DFT results

## otherwise H-passivated Si(001) 2×1 strained +3.0% in plane, reaction Cl* + H* → HCl(g) (recombinative desorption) at neighbouring atoms of two dimers in one row (Si-Cl and Si-H), 2.51 nm² supercell
RPBE//r2SCAN+rVV10 results
remark: not checked against measurements
reaction energy with products at infinite separation: 2.72 eV
reaction energy to the adsorbed products, before desorption: 2.82 eV
desorption energy of the gaseous product: -0.11 eV

## an interstitial O2 molecule in amorphous In-Zn oxide (In:Zn = 2:1), at a site beside a void where it rests at charge 0 as a triplet O2 molecule, with O bonded to Zn at 2.18 Å, In at 2.62 Å, and O bonded to In at 2.59 Å
HISS results
remark: a learned potential made the glass; not checked against measurements, and a related check on crystals missed; one site in one model
(0/2-) level's depth below the conduction band minimum: 1.00 eV

## isolated K⁰–Mn⁰ atom pair, lowest state identified, atoms colliding head-on, vs. initial relative kinetic energy
scalar-relativistic CCSD(T) results
remark: not checked against measurements
minimum internuclear distance at a collision energy of 3000 eV: 0.3262 Å

## Zn0.67Mg0.33O in the zinc blende structure with sodium occupying 4.17% of the cation sites and compensating vacancies at 2.08% of the oxygen sites, cell and ions relaxed to zero stress, single Zn30Mg16Na2O47 SQS cell
r2SCAN+rVV10 results
O effective coordination number: 3.9
mean bond length around O: 1.966 Å

## AlH(N(CH3)3)* decomposition to AlH* and N(CH3)3* over Cu(111)
r2SCAN+rVV10//rev-vdW-DF2 results
remark: the same calculation in rev-vdW-DF2 missed its lab check
ETS − EIS, with the adsorbed reactant as initial state: 0.73 eV

## phosphosilicate glass (PSG) with P:Si = 1:8 (Si32P4O74 model), reaction Si-O + HCl → Si-Cl + H-O of one molecule with one Si-O bond, single site chosen for a low-energy product: bond length 1.63 Å, Si under attack with 4 O neighbors, departing O with 2 Si neighbors and a bond angle of 137°
PBE0-D3(BJ) on r2SCAN+rVV10 geometries results
remark: not checked against measurements; the glass is a bond-switching model; the starting state may be no true minimum
encounter complex energy relative to the infinitely separated molecule and glass: -0.40 eV

## AlCl3 adsorbed on bare InAs(110), coverage 0.64 per nm², intact
RPBE-D3//r2SCAN+rVV10 results
remark: the same calculation in r2SCAN+rVV10 missed its lab check
adsorption energy referenced to half a gas-phase Al2Cl6 molecule: -1.24 eV

## an adatom of Al on free-standing monolayer 1T-PtSe2
rev-vdW-DF2 results
remark: depends on the cell's size; the same atoms are lower as another defect; such values missed their lab check
(1+/0) level relative to the valence band maximum: 0.51 eV
(1+/0) level's depth below the conduction band minimum: 0.80 eV
ε(+1/0) − E_vac: -5.35 eV
(0/1-) level relative to the valence band maximum: 1.49 eV
(0/1-) level's depth below the conduction band minimum: -0.19 eV
ε(0/-1) − E_vac: -4.37 eV

## isolated P⁰–Fe⁰ atom pair, lowest state found, referenced to the free atoms
scalar-relativistic MP2 results
remark: not checked against measurements; far from CCSD(T), as second order isn't enough
interaction potential at an internuclear distance of 1.1 Å: 31.39 eV
interaction potential at an internuclear distance of 1.2 Å: 18.98 eV
interaction potential at an internuclear distance of 1.4 Å: 5.440 eV

## one added water molecule (whole or as two hydroxyls) in amorphous InGaZnO4 of low density (5.53 g/cm³), at a site beside a void where it rests at charge 0 as two hydroxyls, with O bonded to Zn at 1.96 Å, In at 2.22 Å, and O bonded to In at 2.23 Å, In at 2.23 Å, In at 2.57 Å, Fermi level at the conduction band minimum, against water vapour
hybrid DFT (HSE06) results
remark: a learned potential made the glass; not checked against measurements, and a related check on crystals missed; without dispersion; one site in one model; includes a lasting rearrangement of the glass
formation energy of the defect in the 0 charge state: -1.18 eV

## CCHCHC* decomposition to CHCHC* and C* over Si/Ti-terminated TiSi2(131) (C54 phase, a < b < c)
rev-vdW-DF2 results
remark: this method missed its lab check; the saddle has no imaginary mode on a rigid slab; the barrier may be too low, as DFT didn't follow the whole path
ETS − EIS, with the adsorbed reactant as initial state: 1.60 eV

## Rh3In2S2 (R-3m), r2SCAN structure
DFT (PBEsol) results
G/A (ballistic) across (0001): 0.379 ×10¹⁵ S/m²
G/A (ballistic) across (10-10): 0.360 ×10¹⁵ S/m²
G/A (ballistic) across (11-20): 0.357 ×10¹⁵ S/m²
G/A (ballistic) across (10-11): 0.383 ×10¹⁵ S/m²

## Co(0001)-(1×1)-H with H in fcc sites, reaction aniline → C6H6N* + H* (by C-H scission), surface cell area 0.84 nm²
optB88-vdW//r2SCAN+rVV10 results
remark: not checked against measurements
reaction energy from the separated reactants to the adsorbed products: 1.61 eV

## stack of nitrided SiO2 on 4H-SiC(11-20), interface ID: 1
HISS results
remark: one small model of the interface; the same calculation in HSE06 missed its lab check
valence band offset (VBM of 4H-SiC less that of amorphous SiO2): 2.92 eV
conduction band offset (CBM of amorphous SiO2 less that of 4H-SiC): 1.95 eV

## SiCl4/Ir(111), clean surface, 0.98 intact molecules per nm²
r2SCAN+rVV10 results
remark: at best metastable, as a reacted form is lower in r2SCAN+rVV10
shortest interfacial Cl-Ir bond, adsorbate Cl to substrate Ir: 2.42 Å
shortest interfacial Si-Ir bond, adsorbate Si to substrate Ir: 2.33 Å
largest-magnitude change in Si-Cl bond length on adsorption (signed): 0.337 Å

## gas-phase reaction Si(NHtBu)4 → Si(NH2)(NHtBu)3 + Me2C=CH2
r2SCAN-D4//PBE0-D3(BJ) results
remark: not checked against measurements
ΔH_298K for the reaction: 60.4 kJ/mol

## gas-phase ion-pair formation e⁻ + Zr(vinyl)Cl3 → ZrCl3⁻ + C2H3⁺ + e⁻
B2GP-PLYP-D3(BJ)//ωB97X-D3(BJ) results
remark: not checked against measurements; a ground state's spin is unsure; spin-contaminated
thermochemical threshold Eth(0 K): 10.73 eV

## gaseous NSi2H6, name: disilylaminyl radical
ωB97M-V without VV10//ωB97X-D3(BJ) results
remark: not checked against measurements
mean static electronic polarizability volume α′: 9.55 Å^3

## the reaction CH3C(C)C(CH2)CH2* + O* → CH3C(C)C(CH)CH2* + OH* on Ru(10-15)
harmonic transition-state theory on optB88-vdW//rev-vdW-DF2 results
remark: the same calculation in rev-vdW-DF2 missed its lab check on barriers; a much lower path may exist
log10(kf/s⁻¹) at 200 °C, per site at unit coverages: -7.1
log10(kf/s⁻¹) at 300 °C, per site at unit coverages: -3.6
log10(kf/s⁻¹) at 400 °C, per site at unit coverages: -1.1
log10 of the reverse rate constant in s⁻¹ at 300 °C, per site at unit coverages: 2.1

## amorphous SiO2 with a surface OH density of 4.1 nm⁻², C atom (in a molecule with no bond to the surface; bonded to 2 H and 2 C; one of 2 alike) of intact adsorbed tricarbonyl(1,3-cyclohexadiene)ruthenium, adsorbate coverage of 0.69 per nm²
r2SCAN+rVV10 results
remark: one small patch, and a learned potential made the glass; the surface is metastable, as it has a lower form
length of the shortest carbon–hydrogen bond: 1.09 Å
distance from C to its farthest bonded H neighbor: 1.10 Å
shortest C–C bond length: 1.51 Å
longest C–C bond length: 1.54 Å
height above the topmost non-hydrogen atom of the adsorbate-free surface: 0.9 Å

## 4H-SiC (P63mc), Ti dopant on a C site, 4H crystal, +2 charged defects at 1E20 cm^-3, Ti relaxes away from the C h-site, interstitial-like with an adjacent vacancy, no scattering by free electrons or holes
PBEsol (partly with r2SCAN force constants) + T-matrix and Boltzmann transport results
remark: the same calculation in r2SCAN missed its lab check on dopants that give free carriers; the defect's scattering is probably a little low; from a small supercell, whose images affect the defect strongly
mean phonon-defect scattering rate τ⁻¹ at a frequency of 2 THz: 0.76 ns⁻¹
mean phonon-defect scattering rate τ⁻¹ at a frequency of 3 THz: 5.8 ns⁻¹
mean phonon-defect scattering rate τ⁻¹ at a frequency of 4 THz: 63 ns⁻¹
mean phonon-defect scattering rate τ⁻¹ at a frequency of 6 THz: 140 ns⁻¹
mean phonon-defect scattering rate τ⁻¹ at a frequency of 8 THz: 220 ns⁻¹
mean phonon-defect scattering rate τ⁻¹ at a frequency of 12 THz: 210 ns⁻¹

## Ni3Al (Pm-3m), F at a vacancy trap on the Ni sublattice, F coordinated by 1 Al and 2 Ni, vacancy formation energy included, F from HF releasing H2, removed Ni referenced to elemental Ni
r2SCAN+rVV10 on rescaled r2SCAN geometries results
remark: not checked against measurements; run without spin, though r2SCAN would give the crystal moments
solution energy without ZPE correction: 2.82 eV
impurity solution energy after r2SCAN zero-point correction: 2.75 eV

## isolated C⁰–Ru⁰ atom pair, lowest state identified, atoms colliding head-on, vs. initial relative kinetic energy
scalar-relativistic PBE0 results
remark: not checked against measurements
minimum internuclear distance at a collision energy of 1 eV: 1.223 Å
minimum internuclear distance at a collision energy of 3 eV: 1.189 Å
minimum internuclear distance at a collision energy of 10 eV: 1.105 Å
minimum internuclear distance at a collision energy of 30 eV: 0.976 Å
minimum internuclear distance at a collision energy of 100 eV: 0.794 Å
minimum internuclear distance at a collision energy of 300 eV: 0.606 Å

## AlN with 4.17% cation-site Gd doping in the layered-hexagonal (h-BN-type) phase, layers held planar, cell and ions relaxed to zero stress, single Al46Gd2N48 SQS cell
HSE06 on r2SCAN+rVV10 geometries results
remark: not checked against measurements
energy difference from the wurtzite phase, E − E_wurtzite: 230.6 meV per formula unit